{"compound": "orthorhombic Sn2Mn3", "space_group": "Pnma, no. 62", "system": "-1.5% biaxial strain parallel to (001)", "method": "GGA-PBEsol", "d_max from Sn to its first coordination shell [Å]": 3.133, "out-of-plane strain ε⊥ for the (001) orientation [%]": 1.075}
{"compound": "orthorhombic Sn2CuAuPd4", "space_group": "Pmmm, no. 47", "system": "-4.5% biaxial strain parallel to (001)", "method": "r²SCAN", "d_max from Sn to its first coordination shell [Å]": 3.021, "out-of-plane strain ε⊥ for the (001) orientation [%]": 6.414}
{"compound": "monoclinic SiSn", "space_group": "Cm, no. 8", "system": "-1.5% biaxial strain parallel to (001)", "method": "r²SCAN", "d_max from Sn to its first coordination shell [Å]": 2.815, "out-of-plane strain ε⊥ for the (001) orientation [%]": 0.946}
{"compound": "orthorhombic SnWO4", "space_group": "Pnna, no. 52", "method": "HSE", "d_max from Sn to its first coordination shell [Å]": 2.377}
{"compound": "triclinic Si6CSn4Ge", "space_group": "P1, no. 1", "system": "-1% biaxial strain parallel to (010)", "method": "r²SCAN", "d_max from Sn to its first coordination shell [Å]": 2.642, "out-of-plane strain ε⊥ for the (010) orientation [%]": 0.521}
{"compound": "monoclinic Sn4CuAg4Au", "space_group": "Pm, no. 6", "system": "at 4 GPa", "method": "GGA-PBEsol", "d_max from Sn to its first coordination shell [Å]": 3.216, "change in cell volume [%]": -4.311}
{"compound": "Ca2SnO4", "space_group": "Pbam", "system": "+1% biaxial strain in the (100) plane", "method": "HSE", "d_max from Sn to its first coordination shell [Å]": 2.149, "out-of-plane strain ε⊥ for the (100) orientation [%]": -0.566}
{"compound": "orthorhombic Pb4Ge3Sn", "space_group": "Cmm2, no. 35", "system": "+1% biaxial strain parallel to (100)", "method": "r²SCAN", "d_max from Sn to its first coordination shell [Å]": 2.916, "out-of-plane strain ε⊥ for the (100) orientation [%]": -1.007}